Ag(111) surface (Fm3̄m, cubic), 4.8 Å thick by DFT (PBE) (remark: doubtful) => density of states within about 0.2 eV of the Fermi level 0.301 states/eV per atom